Simulation summary

Within r²SCAN+U+rVV10, KNaTiCl<sub>6</sub> [P2<sub>1</sub>] is found to have an incompressibility of 17 GPa.

CsLiMoO4 [F-43m] was studied in r²SCAN, where its incompressibility equals 37 GPa.

Within r²SCAN+rVV10, AgIn<sub>2</sub>MoS<sub>2</sub> [P-6m2] is found to have an incompressibility of 44 GPa.

Within r²SCAN, PmPt<sub>2</sub>B<sub>2</sub>C [I4/mmm] is found to have an incompressibility of 211 GPa.

Within r²SCAN, SrCu<sub>8</sub>Au<sub>4</sub>Zn [I4/mcm] is found to have an incompressibility of 119 GPa.

Within r²SCAN+rVV10, CuGaSi<sub>2</sub>As<sub>4</sub> [I-4] is found to have an incompressibility of 84 GPa.

Fe<sub>5</sub>CoB<sub>2</sub> [Pmmm] was studied in r²SCAN, where its incompressibility equals 214 GPa.

Within r²SCAN, V<sub>2</sub>Ir<sub>2</sub>Ge<sub>9</sub> [Imm2] is found to have an incompressibility of 99 GPa.

CsLaIn4I8 [I-4] was studied in r²SCAN+rVV10, where its incompressibility equals 17 GPa.

Within r²SCAN, Na<sub>2</sub>MgZnP<sub>2</sub> [Pna2<sub>1</sub>] is found to have an incompressibility of 52 GPa.

Within r²SCAN, Fe8Co7Pd [Pm-3m] is found to have an incompressibility of 194 GPa.

Eu<sub>3</sub>Cu<sub>2</sub>In<sub>9</sub> [Immm] was studied in r²SCAN, where its incompressibility equals 49 GPa.

Within r²SCAN, parawollastonite-type CdSiO<sub>3</sub> is found to have an incompressibility of 118 GPa.

Within r²SCAN, Ta<sub>3</sub>Re<sub>2</sub>B<sub>2</sub> [Cmmm] is found to have an incompressibility of 314 GPa.

Within r²SCAN, Zr<sub>2</sub>TiGeO<sub>8</sub> [I-42m] is found to have an incompressibility of 235 GPa.

Within r²SCAN+U, Y<sub>2</sub>Cu<sub>2</sub>O<sub>5</sub> [Pmmn] is found to have an incompressibility of 119 GPa.